Relaxed structures from a DFT study of the ligand transfer F* + Zn(C2H5)2 → C2H5* + ZnF(C2H5), which hands C2H5 to a top Al atom (originally bonded to 2 O and 2 F) on fluorinated α-Al2O3(0001), with 10.2 F per nm²

They can include metastable forms and reference structures, such as a clean host or a free molecule. Learned potentials proposed many of the starting structures, and made any amorphous part.

A slab (Al56C4F28H10O70Zn), relaxed in r2SCAN+rVV10 with the first 42 atoms held:
169
Lattice="12.5758 0 0 -6.2879 10.891 0 0 0 27.5" pbc="T T F"
F 8.126 1.446 6.001
F 3.639 3.002 6.001
F -0.848 4.56 6
F 7.23 6.113 6.001
F 2.74 7.672 6
F -1.755 9.225 6
F 6.331 10.783 6
Al 0.031 0.167 7.603
Al 8.114 1.724 7.604
Al 3.624 3.28 7.603
Al -0.867 4.836 7.604
Al 7.217 6.391 7.604
Al 2.726 7.947 7.604
Al -1.766 9.503 7.603
F 8.436 0.029 8.319
F 3.944 1.584 8.319
F -0.547 3.14 8.318
F 7.538 4.697 8.318
F 3.046 6.253 8.318
F -1.445 7.808 8.318
F 6.639 9.364 8.318
O 11.106 0.622 8.385
O 1.325 1.072 8.357
O 6.614 2.178 8.385
O 9.409 2.628 8.357
O 2.123 3.734 8.385
O 4.918 4.184 8.357
O -2.368 5.29 8.385
O 0.427 5.74 8.357
O 5.716 6.846 8.385
O -4.065 7.295 8.357
O 1.225 8.402 8.385
O 4.02 8.852 8.357
O -3.267 9.957 8.384
O -0.472 10.407 8.357
Al 5.508 1.033 9.221
Al 1.017 2.589 9.221
Al 9.102 4.145 9.221
Al 4.61 5.701 9.221
Al 0.118 7.257 9.221
Al -4.372 8.813 9.221
Al 3.712 10.369 9.221
Al 2.663 0.47 9.544
Al 10.747 2.026 9.541
Al 6.255 3.582 9.543
Al 1.764 5.138 9.542
Al -2.728 6.693 9.543
Al 5.358 8.249 9.542
Al 0.865 9.804 9.543
O 4.289 0.108 10.473
O 6.812 0.524 10.488
O 9.61 0.9 10.464
O -0.202 1.665 10.467
O 2.322 2.082 10.488
O 5.117 2.454 10.468
O 7.881 3.222 10.467
O 10.406 3.637 10.485
O 0.627 4.011 10.465
O 3.39 4.778 10.466
O 5.915 5.194 10.487
O 8.71 5.568 10.466
O -1.102 6.335 10.467
O 1.423 6.75 10.486
O 4.221 7.123 10.466
O 6.985 7.89 10.468
O -3.068 8.306 10.492
O -0.272 8.68 10.469
O 2.492 9.445 10.466
O 5.018 9.861 10.486
O -4.761 10.235 10.469
Al 0.015 0.01 11.295
Al 8.099 1.565 11.292
Al 3.607 3.123 11.296
Al -0.884 4.678 11.292
Al 7.2 6.235 11.297
Al 2.711 7.789 11.293
Al -1.782 9.344 11.305
Al 5.374 1.03 11.823
Al 0.884 2.585 11.82
Al 8.966 4.142 11.819
Al 4.478 5.699 11.82
Al -0.014 7.254 11.821
Al -4.503 8.811 11.824
Al 3.581 10.364 11.817
O 8.359 0.14 12.646
O 11.153 0.513 12.622
O 1.104 0.93 12.649
O 6.662 2.07 12.626
O 9.187 2.485 12.645
O -0.629 3.251 12.647
O 2.169 3.626 12.63
O 4.692 4.043 12.645
O -2.324 5.182 12.622
O 0.203 5.596 12.643
O 2.965 6.363 12.645
O 5.765 6.739 12.629
O 1.271 8.297 12.628
O 3.797 8.71 12.645
O -3.216 9.851 12.643
O 3.861 1.693 12.657
O 7.456 4.807 12.651
O 8.289 7.154 12.651
O -1.523 7.922 12.657
O 6.559 9.473 12.653
O -0.693 10.264 12.662
Al 2.725 0.571 13.591
Al 10.812 2.124 13.575
Al 6.317 3.682 13.579
Al 1.828 5.24 13.576
Al -2.663 6.794 13.579
Al 5.42 8.347 13.583
Al 0.941 9.906 13.575
Al 12.457 0.004 13.886
Al 7.973 1.565 13.884
Al 3.47 3.122 13.892
Al -1.021 4.671 13.883
Al 7.068 6.229 13.894
Al 2.579 7.785 13.886
Al -1.907 9.34 13.909
O 6.869 0.419 14.728
O -0.427 1.52 14.748
O 2.36 1.982 14.746
O 10.449 3.53 14.729
O 5.958 5.089 14.735
O -1.33 6.185 14.747
O 1.47 6.646 14.722
O -3.024 8.2 14.741
O 5.061 9.757 14.734
F 9.534 1.012 14.8
F 5.047 2.578 14.771
O 7.661 3.077 14.758
F 0.551 4.129 14.794
O 3.171 4.64 14.762
F 8.632 5.679 14.805
F 4.147 7.241 14.785
O 6.764 7.746 14.766
F -0.356 8.77 14.849
O 2.273 9.301 14.759
F -4.836 10.352 14.801
O -2.21 10.863 14.786
Al 5.381 0.895 15.501
Al 0.849 2.435 15.516
Al 8.952 3.983 15.517
Al 4.461 5.544 15.524
Al -0.031 7.062 15.522
Al -4.523 8.656 15.522
Al 3.562 10.209 15.52
F 5.435 1.36 17.067
F 0.7 2.702 17.113
F 8.924 4.25 17.122
F 4.467 5.915 17.109
F -0.026 7.09 17.146
F -4.534 8.963 17.122
F 3.545 10.483 17.124
H 3.374 2.99 17.308
H 0.459 10.046 17.343
H -1.654 8.911 18.018
C 3.444 3.181 18.388
C 0.299 9.792 18.4
H 4.476 3.479 18.584
H 2.808 4.046 18.596
H 0.881 8.887 18.587
C -1.189 9.603 18.732
Zn 4.069 0.345 18.898
H 1.974 1.735 19.042
H 0.759 10.602 18.969
C 3.034 1.95 19.204
H -1.276 9.087 19.695
H 3.119 2.188 20.271

A slab (Al56C4F28H10O70Zn), relaxed in r2SCAN+rVV10 with the first 42 atoms held:
169
Lattice="12.5758 0 0 -6.2879 10.891 0 0 0 27.5" pbc="T T F"
F 8.126 1.446 6.001
F 3.639 3.002 6.001
F -0.848 4.56 6
F 7.23 6.113 6.001
F 2.74 7.672 6
F -1.755 9.225 6
F 6.331 10.783 6
Al 0.031 0.167 7.603
Al 8.114 1.724 7.604
Al 3.624 3.28 7.603
Al -0.867 4.836 7.604
Al 7.217 6.391 7.604
Al 2.726 7.947 7.604
Al -1.766 9.503 7.603
F 8.436 0.029 8.319
F 3.944 1.584 8.319
F -0.547 3.14 8.318
F 7.538 4.697 8.318
F 3.046 6.253 8.318
F -1.445 7.808 8.318
F 6.639 9.364 8.318
O 11.106 0.622 8.385
O 1.325 1.072 8.357
O 6.614 2.178 8.385
O 9.409 2.628 8.357
O 2.123 3.734 8.385
O 4.918 4.184 8.357
O -2.368 5.29 8.385
O 0.427 5.74 8.357
O 5.716 6.846 8.385
O -4.065 7.295 8.357
O 1.225 8.402 8.385
O 4.02 8.852 8.357
O -3.267 9.957 8.384
O -0.472 10.407 8.357
Al 5.508 1.033 9.221
Al 1.017 2.589 9.221
Al 9.102 4.145 9.221
Al 4.61 5.701 9.221
Al 0.118 7.257 9.221
Al -4.372 8.813 9.221
Al 3.712 10.369 9.221
Al 2.663 0.47 9.541
Al 10.746 2.025 9.545
Al 6.256 3.582 9.543
Al 1.764 5.138 9.544
Al -2.727 6.693 9.542
Al 5.357 8.249 9.542
Al 0.866 9.805 9.543
O 4.29 0.111 10.464
O 6.814 0.527 10.488
O 9.608 0.9 10.47
O -0.203 1.667 10.467
O 2.321 2.082 10.486
O 5.12 2.456 10.466
O 7.883 3.221 10.47
O 10.406 3.637 10.49
O 0.626 4.012 10.469
O 3.39 4.778 10.467
O 5.915 5.193 10.486
O 8.713 5.566 10.466
O -1.1 6.332 10.47
O 1.423 6.749 10.49
O 4.219 7.123 10.467
O 6.984 7.889 10.464
O -3.067 8.305 10.484
O -0.271 8.678 10.466
O 2.491 9.446 10.469
O 5.016 9.861 10.487
O -4.763 10.235 10.463
Al 0.015 0.01 11.292
Al 8.098 1.566 11.303
Al 3.608 3.121 11.293
Al -0.885 4.678 11.302
Al 7.202 6.233 11.291
Al 2.709 7.791 11.298
Al -1.782 9.345 11.292
Al 5.378 1.03 11.819
Al 0.884 2.588 11.822
Al 8.969 4.141 11.822
Al 4.476 5.699 11.819
Al -0.014 7.253 11.823
Al -4.505 8.809 11.816
Al 3.577 10.367 11.824
O 11.152 0.517 12.628
O 1.101 0.929 12.645
O 3.867 1.698 12.643
O 6.663 2.07 12.632
O 2.17 3.629 12.627
O 4.695 4.043 12.647
O 7.455 4.807 12.648
O -2.319 5.179 12.635
O 5.762 6.739 12.624
O 8.287 7.154 12.642
O -1.527 7.916 12.648
O 1.272 8.294 12.633
O 3.794 8.709 12.648
O 6.561 9.475 12.643
O -3.219 9.849 12.619
O -0.693 10.264 12.644
O 8.354 0.139 12.661
O 9.187 2.485 12.658
O -0.626 3.252 12.66
O 0.204 5.596 12.656
O 2.966 6.364 12.653
Al 2.731 0.57 13.568
Al 10.812 2.125 13.585
Al 6.319 3.683 13.579
Al 1.832 5.238 13.582
Al -2.664 6.792 13.581
Al 5.424 8.351 13.571
Al 0.925 9.904 13.59
Al 12.461 0.007 13.884
Al 7.964 1.56 13.903
Al 3.478 3.119 13.885
Al -1.013 4.673 13.903
Al 7.067 6.233 13.882
Al 2.576 7.786 13.895
Al -1.915 9.339 13.882
O 6.846 0.424 14.746
O 2.373 1.974 14.717
O 10.448 3.531 14.749
O 5.961 5.093 14.732
O 1.469 6.642 14.74
O -3.024 8.203 14.729
O 5.067 9.754 14.717
O -2.224 10.855 14.744
F 9.532 1.004 14.822
O -0.424 1.52 14.763
F 5.045 2.573 14.796
O 7.66 3.084 14.764
F 0.549 4.112 14.825
O 3.171 4.633 14.761
F 8.641 5.691 14.774
O -1.319 6.193 14.769
F 4.142 7.237 14.805
O 6.764 7.748 14.755
F -0.345 8.796 14.784
O 2.273 9.303 14.77
F -4.841 10.35 14.8
Al 5.338 0.874 15.521
Al 0.881 2.411 15.516
Al 8.943 4.002 15.508
Al 4.461 5.543 15.516
Al -0.029 7.101 15.527
Al -4.523 8.657 15.512
Al 3.578 10.197 15.519
F 5.17 1.141 17.117
F 0.94 2.582 17.132
F 8.897 4.434 17.086
F 4.441 5.811 17.122
F -0.027 7.48 17.109
F -4.542 8.918 17.118
F 3.684 10.388 17.132
H 8.111 1.376 17.176
H -0.841 4.497 17.335
C 8.048 1.711 18.224
H 7.243 2.456 18.239
C -0.893 4.741 18.405
H -1.628 5.542 18.506
Zn 9.685 2.622 18.727
H 0.081 5.155 18.682
H 6.74 0.05 18.803
C 7.677 0.52 19.115
H 2.165 10.645 19.108
H -0.442 2.789 19.222
C -1.26 3.514 19.247
H 7.542 0.837 20.151
H -1.358 3.816 20.295

A slab (Al56C4F28H10O70Zn), relaxed in r2SCAN+rVV10 with the first 42 atoms held:
169
Lattice="12.5758 0 0 -6.2879 10.891 0 0 0 27.5" pbc="T T F"
F 8.126 1.446 6.001
F 3.639 3.002 6.001
F -0.848 4.56 6
F 7.23 6.113 6.001
F 2.74 7.672 6
F -1.755 9.225 6
F 6.331 10.783 6
Al 0.031 0.167 7.603
Al 8.114 1.724 7.604
Al 3.624 3.28 7.603
Al -0.867 4.836 7.604
Al 7.217 6.391 7.604
Al 2.726 7.947 7.604
Al -1.766 9.503 7.603
F 8.436 0.029 8.319
F 3.944 1.584 8.319
F -0.547 3.14 8.318
F 7.538 4.697 8.318
F 3.046 6.253 8.318
F -1.445 7.808 8.318
F 6.639 9.364 8.318
O 11.106 0.622 8.385
O 1.325 1.072 8.357
O 6.614 2.178 8.385
O 9.409 2.628 8.357
O 2.123 3.734 8.385
O 4.918 4.184 8.357
O -2.368 5.29 8.385
O 0.427 5.74 8.357
O 5.716 6.846 8.385
O -4.065 7.295 8.357
O 1.225 8.402 8.385
O 4.02 8.852 8.357
O -3.267 9.957 8.384
O -0.472 10.407 8.357
Al 5.508 1.033 9.221
Al 1.017 2.589 9.221
Al 9.102 4.145 9.221
Al 4.61 5.701 9.221
Al 0.118 7.257 9.221
Al -4.372 8.813 9.221
Al 3.712 10.369 9.221
Al 2.663 0.47 9.542
Al 10.747 2.025 9.542
Al 6.255 3.581 9.543
Al 1.764 5.138 9.543
Al -2.727 6.693 9.542
Al 5.357 8.249 9.542
Al 0.866 9.805 9.543
O 4.289 0.109 10.47
O 6.813 0.525 10.489
O 9.61 0.9 10.467
O -0.201 1.665 10.468
O 2.322 2.081 10.488
O 5.118 2.455 10.467
O 7.882 3.221 10.467
O 10.407 3.637 10.485
O 0.627 4.011 10.466
O 3.389 4.778 10.467
O 5.914 5.192 10.486
O 8.711 5.567 10.465
O -1.101 6.335 10.467
O 1.423 6.751 10.489
O 4.219 7.123 10.467
O 6.984 7.89 10.466
O -3.067 8.306 10.489
O -0.27 8.68 10.469
O 2.492 9.446 10.469
O 5.017 9.861 10.488
O -4.76 10.235 10.467
Al 0.016 0.009 11.296
Al 8.099 1.565 11.295
Al 3.607 3.122 11.295
Al -0.885 4.678 11.293
Al 7.199 6.234 11.291
Al 2.71 7.79 11.298
Al -1.78 9.345 11.299
Al 5.376 1.03 11.822
Al 0.884 2.585 11.821
Al 8.967 4.141 11.819
Al 4.473 5.698 11.82
Al -0.013 7.255 11.822
Al -4.502 8.81 11.82
Al 3.58 10.366 11.821
O 11.156 0.515 12.627
O 6.662 2.071 12.628
O 9.187 2.485 12.648
O -0.628 3.249 12.649
O 2.169 3.627 12.629
O 4.692 4.042 12.646
O 7.455 4.806 12.649
O -2.323 5.18 12.622
O 0.203 5.598 12.647
O 5.761 6.737 12.621
O 8.288 7.152 12.645
O 1.271 8.298 12.637
O 3.795 8.708 12.647
O 6.564 9.475 12.647
O -3.218 9.852 12.635
O 8.357 0.14 12.653
O 1.105 0.929 12.653
O 3.864 1.694 12.654
O 2.963 6.364 12.655
O -1.525 7.921 12.653
O -0.693 10.266 12.657
Al 2.73 0.571 13.586
Al 10.814 2.123 13.581
Al 6.318 3.681 13.579
Al 1.824 5.239 13.585
Al -2.664 6.792 13.575
Al 5.423 8.349 13.57
Al 0.936 9.909 13.586
Al 12.463 0.004 13.89
Al 7.972 1.566 13.889
Al 3.471 3.122 13.889
Al -1.018 4.67 13.884
Al 7.065 6.225 13.883
Al 2.577 7.789 13.897
Al -1.913 9.34 13.897
O 6.862 0.426 14.736
O 2.368 1.979 14.74
O 10.452 3.531 14.732
O 5.956 5.089 14.73
O -1.33 6.185 14.747
O 1.463 6.651 14.741
O 6.756 7.741 14.746
O -3.025 8.199 14.734
O 5.066 9.752 14.719
F 9.534 1.017 14.8
O -0.42 1.52 14.762
F 5.046 2.577 14.783
O 7.661 3.081 14.761
F 0.553 4.128 14.791
O 3.167 4.637 14.762
F 8.631 5.681 14.799
F 4.14 7.238 14.805
F -0.35 8.786 14.822
O 2.281 9.308 14.772
F -4.838 10.338 14.819
O -2.214 10.857 14.774
Al 5.364 0.891 15.508
Al 0.866 2.429 15.526
Al 8.954 3.989 15.515
Al 4.458 5.546 15.516
Al -0.046 7.084 15.518
Al -4.531 8.634 15.515
Al 3.58 10.216 15.522
F 5.328 1.287 17.094
F 0.806 2.76 17.117
F 8.94 4.266 17.119
F 4.439 5.816 17.121
F -0.144 7.25 17.134
F -4.582 8.789 17.133
F 3.712 10.541 17.11
H 0.908 9.699 17.226
H 2.68 0.324 17.395
H 7.608 0.091 18.335
C 0.854 9.991 18.286
C 2.641 0.555 18.467
H 3.032 1.567 18.582
H 1.584 0.581 18.747
H 2.695 8.924 18.813
Zn -1.004 10.214 18.789
H 1.222 7.993 19.092
C 1.652 8.994 19.135
H -3.344 9.448 19.241
C -2.857 10.425 19.294
H 1.666 9.297 20.184
H -2.887 10.716 20.35

A slab (Al56C2F27H5O70), relaxed in r2SCAN+rVV10 with the first 42 atoms held:
160
Lattice="12.5758 0 0 -6.2879 10.891 0 0 0 27.5" pbc="T T F"
F 8.126 1.446 6.001
F 3.639 3.002 6.001
F -0.848 4.56 6
F 7.23 6.113 6.001
F 2.74 7.672 6
F -1.755 9.225 6
F 6.331 10.783 6
Al 0.031 0.167 7.603
Al 8.114 1.724 7.604
Al 3.624 3.28 7.603
Al -0.867 4.836 7.604
Al 7.217 6.391 7.604
Al 2.726 7.947 7.604
Al -1.766 9.503 7.603
F 8.436 0.029 8.319
F 3.944 1.584 8.319
F -0.547 3.14 8.318
F 7.538 4.697 8.318
F 3.046 6.253 8.318
F -1.445 7.808 8.318
F 6.639 9.364 8.318
O 11.106 0.622 8.385
O 1.325 1.072 8.357
O 6.614 2.178 8.385
O 9.409 2.628 8.357
O 2.123 3.734 8.385
O 4.918 4.184 8.357
O -2.368 5.29 8.385
O 0.427 5.74 8.357
O 5.716 6.846 8.385
O -4.065 7.295 8.357
O 1.225 8.402 8.385
O 4.02 8.852 8.357
O -3.267 9.957 8.384
O -0.472 10.407 8.357
Al 5.508 1.033 9.221
Al 1.017 2.589 9.221
Al 9.102 4.145 9.221
Al 4.61 5.701 9.221
Al 0.118 7.257 9.221
Al -4.372 8.813 9.221
Al 3.712 10.369 9.221
Al 2.663 0.47 9.542
Al 10.747 2.025 9.543
Al 6.256 3.581 9.543
Al 1.764 5.138 9.542
Al -2.727 6.693 9.542
Al 5.357 8.249 9.542
Al 0.866 9.805 9.543
O 4.288 0.11 10.466
O 6.814 0.526 10.487
O 9.611 0.9 10.468
O -0.202 1.665 10.469
O 2.321 2.082 10.488
O 5.119 2.456 10.466
O 7.882 3.222 10.467
O 10.407 3.637 10.487
O 0.627 4.011 10.466
O 3.39 4.779 10.467
O 5.915 5.194 10.487
O 8.712 5.567 10.467
O -1.101 6.333 10.467
O 1.424 6.749 10.488
O 4.22 7.124 10.468
O 6.983 7.89 10.469
O -3.068 8.305 10.487
O -0.271 8.678 10.466
O 2.493 9.445 10.468
O 5.017 9.861 10.489
O -4.763 10.235 10.467
Al 0.015 0.01 11.297
Al 8.098 1.566 11.297
Al 3.609 3.122 11.295
Al -0.884 4.677 11.293
Al 7.201 6.232 11.296
Al 2.709 7.79 11.295
Al -1.782 9.346 11.294
Al 5.376 1.031 11.823
Al 0.886 2.585 11.821
Al 8.965 4.141 11.822
Al 4.478 5.699 11.82
Al -0.014 7.254 11.819
Al -4.506 8.809 11.82
Al 3.579 10.366 11.821
O 11.154 0.514 12.632
O 3.863 1.697 12.645
O 6.664 2.072 12.625
O 9.187 2.486 12.649
O 2.171 3.627 12.629
O 4.694 4.046 12.645
O -2.322 5.182 12.627
O 0.203 5.597 12.648
O 5.762 6.74 12.631
O 8.287 7.153 12.649
O -1.525 7.918 12.65
O 1.271 8.294 12.629
O -3.221 9.849 12.626
O -0.695 10.262 12.643
O 8.357 0.139 12.651
O 1.103 0.929 12.653
O -0.626 3.25 12.651
O 7.454 4.806 12.654
O 2.967 6.364 12.652
O 3.797 8.71 12.652
O 6.56 9.475 12.656
Al 2.737 0.571 13.581
Al 10.81 2.126 13.578
Al 6.313 3.675 13.589
Al 1.83 5.236 13.576
Al -2.661 6.795 13.576
Al 5.423 8.351 13.581
Al 0.928 9.909 13.579
Al 12.461 0.008 13.893
Al 7.958 1.56 13.893
Al 3.485 3.116 13.89
Al -1.016 4.675 13.885
Al 7.068 6.229 13.888
Al 2.575 7.784 13.889
Al -1.913 9.346 13.887
O 6.853 0.419 14.729
O 2.37 1.979 14.733
O 10.455 3.534 14.733
O 5.962 5.092 14.738
O 1.468 6.642 14.736
O -3.02 8.199 14.73
O 5.06 9.759 14.741
F 9.534 1.015 14.801
O -0.423 1.524 14.766
F 5.05 2.585 14.78
O 7.665 3.08 14.763
F 0.55 4.128 14.801
O 3.168 4.633 14.76
F 8.634 5.681 14.805
O -1.323 6.188 14.762
F 4.14 7.235 14.814
O 6.762 7.745 14.763
F -0.35 8.789 14.804
O 2.268 9.298 14.762
F -4.844 10.346 14.818
O -2.219 10.858 14.754
Al 0.87 2.438 15.508
Al 8.955 3.988 15.512
Al 4.459 5.539 15.513
Al -0.033 7.097 15.512
Al -4.518 8.65 15.514
Al 3.554 10.214 15.511
Al 5.36 0.848 15.592
F 0.876 2.721 17.113
F 8.956 4.262 17.119
F 4.45 5.768 17.127
F -0.052 7.376 17.118
F -4.509 8.891 17.125
F 3.494 10.493 17.116
C 5.34 1.172 17.485
H 6.34 3.129 17.496
H 4.348 1.545 17.769
H 7.434 1.772 17.75
H 5.44 0.214 18.011
C 6.429 2.145 17.966
H 6.375 2.307 19.043

A slab (Al56C4F28H10O70Zn), relaxed in r2SCAN+rVV10 with the first 42 atoms held:
169
Lattice="12.5758 0 0 -6.2879 10.891 0 0 0 27.5" pbc="T T F"
F 8.126 1.446 6.001
F 3.639 3.002 6.001
F -0.848 4.56 6
F 7.23 6.113 6.001
F 2.74 7.672 6
F -1.755 9.225 6
F 6.331 10.783 6
Al 0.031 0.167 7.603
Al 8.114 1.724 7.604
Al 3.624 3.28 7.603
Al -0.867 4.836 7.604
Al 7.217 6.391 7.604
Al 2.726 7.947 7.604
Al -1.766 9.503 7.603
F 8.436 0.029 8.319
F 3.944 1.584 8.319
F -0.547 3.14 8.318
F 7.538 4.697 8.318
F 3.046 6.253 8.318
F -1.445 7.808 8.318
F 6.639 9.364 8.318
O 11.106 0.622 8.385
O 1.325 1.072 8.357
O 6.614 2.178 8.385
O 9.409 2.628 8.357
O 2.123 3.734 8.385
O 4.918 4.184 8.357
O -2.368 5.29 8.385
O 0.427 5.74 8.357
O 5.716 6.846 8.385
O -4.065 7.295 8.357
O 1.225 8.402 8.385
O 4.02 8.852 8.357
O -3.267 9.957 8.384
O -0.472 10.407 8.357
Al 5.508 1.033 9.221
Al 1.017 2.589 9.221
Al 9.102 4.145 9.221
Al 4.61 5.701 9.221
Al 0.118 7.257 9.221
Al -4.372 8.813 9.221
Al 3.712 10.369 9.221
Al 2.665 0.473 9.54
Al 10.748 2.028 9.542
Al 6.252 3.579 9.546
Al 1.764 5.137 9.545
Al -2.726 6.692 9.54
Al 5.356 8.247 9.542
Al 0.867 9.806 9.542
O 4.289 0.109 10.469
O 6.815 0.525 10.488
O 9.611 0.9 10.467
O -0.202 1.664 10.464
O 2.323 2.079 10.488
O 5.115 2.454 10.472
O 7.883 3.221 10.47
O 10.405 3.641 10.487
O 0.628 4.011 10.465
O 3.389 4.779 10.47
O 5.914 5.191 10.486
O 8.712 5.568 10.469
O -1.105 6.34 10.459
O 1.426 6.755 10.483
O 4.22 7.123 10.472
O 6.985 7.886 10.468
O -3.069 8.305 10.49
O -0.27 8.682 10.468
O 2.495 9.444 10.47
O 5.017 9.861 10.487
O -4.759 10.233 10.463
Al 0.021 0.012 11.279
Al 8.099 1.567 11.295
Al 3.601 3.123 11.312
Al -0.88 4.685 11.299
Al 7.198 6.226 11.289
Al 2.708 7.785 11.299
Al -1.781 9.347 11.293
Al 5.372 1.033 11.824
Al 0.886 2.59 11.829
Al 8.975 4.139 11.823
Al 4.462 5.69 11.828
Al -0.011 7.26 11.815
Al -4.499 8.806 11.811
Al 3.58 10.367 11.815
O 11.149 0.516 12.628
O 1.103 0.925 12.645
O 6.664 2.067 12.627
O -0.633 3.254 12.631
O 2.18 3.615 12.629
O -2.321 5.181 12.635
O 0.196 5.623 12.62
O 5.762 6.732 12.627
O 1.276 8.303 12.634
O 6.561 9.468 12.635
O -3.216 9.843 12.631
O -0.692 10.266 12.649
O 8.364 0.137 12.656
O 3.862 1.69 12.663
O 9.19 2.482 12.658
O 4.693 4.041 12.652
O 7.457 4.8 12.654
O 2.956 6.358 12.668
O 8.29 7.153 12.659
O -1.524 7.923 12.652
O 3.801 8.71 12.654
Al 2.738 0.567 13.585
Al 10.837 2.143 13.583
Al 6.303 3.67 13.581
Al 1.79 5.216 13.625
Al -2.649 6.785 13.57
Al 5.427 8.343 13.554
Al 0.935 9.908 13.581
Al 12.46 0.018 13.857
Al 7.966 1.561 13.887
Al 3.441 3.104 13.922
Al -0.982 4.672 13.902
Al 7.071 6.212 13.878
Al 2.578 7.78 13.892
Al -1.899 9.344 13.886
O 6.865 0.416 14.733
O 10.458 3.536 14.735
F 0.579 4.234 14.668
O 5.969 5.085 14.738
O 5.099 9.745 14.727
F -4.818 10.309 14.739
F 9.526 1.007 14.838
O -0.425 1.512 14.768
O 2.36 1.942 14.778
F 5.039 2.576 14.792
O 7.658 3.073 14.765
O 3.177 4.633 14.774
F 8.631 5.68 14.819
O -1.33 6.196 14.763
O 1.476 6.67 14.756
F 4.149 7.237 14.821
O 6.757 7.726 14.761
O -3.007 8.196 14.753
F -0.339 8.792 14.802
O 2.291 9.304 14.778
O -2.212 10.844 14.773
Al -4.527 8.654 15.441
Al 8.955 3.985 15.497
Al 4.465 5.538 15.503
Al -0.034 7.088 15.518
Al 3.597 10.217 15.478
Al 5.371 0.861 15.571
Al 0.906 2.104 15.79
F 0.964 0.697 16.882
F 0.766 3.259 16.961
F 8.909 4.212 17.117
F 4.493 5.779 17.122
F -0.095 7.42 17.119
F -4.696 8.98 17.073
F 3.794 10.446 17.099
C 5.382 1.209 17.467
H 3.778 2.716 17.527
H 6.206 1.906 17.671
H 3.241 1.081 17.885
H 5.647 0.295 18.011
C 4.068 1.782 18.02
Zn 6.542 10.394 18.157
H 4.524 8.119 18.452
H 6.082 7.488 18.971
H 4.135 2.004 19.088
C 5.245 8.122 19.269
C 5.689 9.537 19.636
H 4.842 10.164 19.918
H 4.762 7.639 20.123
H 6.395 9.535 20.47
